Calculated properties

## KPF6 in R-3, rhombohedral
GGA-PBEsol results
calculated band gap Eg: 7.27 eV

## Sc2S3 in C2/c, monoclinic, neutral Sc vacancy (VSc) (site 2 of 2), supercell size: 30 atoms, chemical potential limit: Sc-rich
MACE-MPA-0 (machine-learned potential) results
ΔEf: 7.13 eV

## GeSb3 in R-3m, rhombohedral
LDA results
calculated band gap Eg: 0.00 eV

## Rb2CrH5 in P4/mmm, tetragonal, Co substituting for Cr (CoCr), on 1 of 4 sublattice sites
HSE results
remark: not the ground state
substitution energy E_sub: 0.17 eV

## Ga3AlAs2Sb2 (010) surface in Cm, monoclinic, 6.3 Å thick layer
GGA-PBEsol results
surface energy σ: 0.61 J/m2

## Ge3BiGaTe6 in Cm, monoclinic
LDA results
D(E) averaged from about 0.4 eV below to about 0.4 eV above EF: 0.353 states/eV per atom

## Cr2FePt9 in P4/mmm, neutral Pt-on-Fe antisite, 48-atom cell
r2SCAN+rVV10 results
D(E) averaged from about 0.4 eV below to about 0.4 eV above EF: 0.996 states/eV per atom
spin polarisation near the Fermi level: 35.30 %
total spin magnetic moment of the cell: 39.62 Bohr magnetons
largest on-site spin moment: 3.604 Bohr magnetons

## MgZnGe4O10 in C2
GGA-PBEsol results
energy relative to the composition-weighted average of MgGe2O5 and ZnGe2O5 in their C2/c forms: 0.207 meV atom⁻¹

## HfZr4MoN6 in P3m1, C substituting for N (site 4 of 6), 1 in 24
r²SCAN results
D(E) averaged from about 0.4 eV below to about 0.4 eV above EF: 0.396 states/eV per atom

## Cr3Rh7 (110) surface in C2/m, monoclinic, 14.4 Å thick layer
GGA-PBEsol results
remark: not the ground state
surface energy σ: 2.95 J/m2

## Hg4SSe2Te in I-42m, tetragonal, neutral Se vacancy (VSe), 32-atom cell, μi = μi(pure element)
MACE-MPA-0 (machine-learned potential) results
ΔEf: 1.14 eV

## ZrNi2In5 in I4/mmm, tetragonal
GGA-PBEsol results
formation energy: -0.22 eV/atom

## NaLiReI6 in P312
LDA results
remark: not the ground state; doubtful: it includes the strain energy of another functional's geometry
energy relative to the composition-weighted average of Li2ReI6 and Na2ReI6 in their P-31m forms: 3.870 meV atom⁻¹

## SnGeSSe3 in P-1, Te substituting for Se (site 1 of 3), 1 in 12
HSE06+D3(BJ) results
calculated HOMO-LUMO energy gap ΔEHL: 0.000 eV

## Hf2TiWNi2Si6 in Cm
r²SCAN results
cell volume per atom: 14.8 Å³ per atom

## ScGaAl2O6 (10-10) surface in P-3m1, trigonal, 5.4 Å thick layer
r²SCAN results
conduction band minimum below the vacuum level: 3.83 eV

## Hf2Ga2Al in P4/mbm, tetragonal
MS-PBEl results
D(E) averaged from about 0.4 eV below to about 0.4 eV above EF: 0.440 states/eV per atom

## Cs2SnCl2At2 in I4/mmm, tetragonal
HSE results
calculated minimum direct band gap: 2.122 eV
hole effective mass mh* harmonically averaged over directions: 0.342 m0

## MgZn4S3Te2 in R3m, rhombohedral
SCAN results
hole effective mass mh* harmonically averaged over directions: 0.377 m0

## V2Te3 in R-3c, rhombohedral, neutral vanadium vacancy (Vac_{V}), periodic cell with 30 atoms
r²SCAN results
D(E) averaged from about 0.4 eV below to about 0.4 eV above EF: 0.792 states/eV per atom
spin polarisation near the Fermi level: 1.10 %
total spin magnetic moment of the cell: 1.948 Bohr magnetons
largest on-site spin moment: 2.228 Bohr magnetons

## 4H-BaRuO3, Fe substituting for Ru (FeRu), on 1 of 8 sublattice sites
r²SCAN results
remark: doubtful: the cells may be in different spin or electronic states, so their differences needn't come from the stated change
a: 5.749 Å
lattice parameter c: 9.554 Å
relative change in mean atomic volume: 1.460 %

## Ca4Mn5CuNi2As8 in Fmm2, orthorhombic
PBEsol+DMFT results
calculated band gap Eg: 0.00 eV

## ramsdellite TiO2 in Pnma
TASK results
calculated band gap Eg: 3.39 eV
lab value: TiO2 (anatase, I41/amd): band gap = 3.2 eV

## AlB4N5 in Imm2, orthorhombic, neutral Al on the B site (AlB) (site 2 of 2), 50-atom cell, μi = μi(pure element)
GGA-PBEsol results
remark: doubtful: the cell isn't fully relaxed
ΔEf: 1.37 eV

## RhPdZnGa in P4mm, tetragonal
r2SCAN+rVV10 results
calculated band gap Eg: 0.00 eV

## BiAs3 (0001) surface in R-3m, rhombohedral, 7.3 Å thick layer
r²SCAN results
valence band maximum below the vacuum level: 4.39 eV

## NaMg7C12 in C2/m, monoclinic, short dopant–dopant distance
GGA-PBEsol results
remark: doubtful
total spin magnetic moment of the cell: 0.443 Bohr magnetons
largest on-site spin moment: 0.022 Bohr magnetons
energy change ΔE on forming the pair from isolated defects: -0.038 eV

## Pd6InSn7 in Cm, monoclinic
PET-OMAD-S (machine-learned potential) results
shear modulus (VRH average): 27.84 GPa
Young's modulus E in the Hill approximation: 76.40 GPa
highest phonon frequency at q = 0 for the cell used in the calculation: 212.3 cm^-1
energy relative to the composition-weighted average of Pd3In4 and Pd3Sn4 in their C2/m forms: -9.152 meV atom⁻¹
Poisson's ratio νH in the Hill approximation: 0.372
vL (polycrystal): 3.876 km/s

## LaPtGe3 in Fmm2, orthorhombic
GGA-PBEsol results
D(E) averaged from about 0.4 eV below to about 0.4 eV above EF: 0.286 states/eV per atom

## Sr2Ag2PBi in P3m1, trigonal, neutral Ag on the Bi site (AgBi), 24-atom cell, μi = μi(pure element)
SevenNet-l3i5 (machine-learned potential) results
ΔEf: 0.90 eV

## AsO2, sheet
r²SCAN results
conduction band minimum below the vacuum level: 4.78 eV

## Hf2ZrC2N in P3m1, Mo substituting for Hf (next to 3 C and 3 N), 1 in 8
LDA results
D(E) averaged from about 0.4 eV below to about 0.4 eV above EF: 0.258 states/eV per atom